First-principles data

formula & space group & functional & energy relative to the composition-weighted average of Sc$_3$GaO$_6$ and Al$_3$GaO$_6$ in their R3 forms [meV atom⁻¹] \\
\hline
Al$_2$GaO$_6$Sc & R3 & DFT (PBEsol) & 22.20 \\